Compound & Symmetry & Case & Method & Length of lattice vector a [Å] & Average bond length at the dopant site (8 nearest neighbors) [Å] & Change in cell volume per atom [%] \\
\hline
Nb3W & Fm-3m & Ta substituting for W, 1 in 8 & PBE & 6.550 & 2.869 & 0.468 \\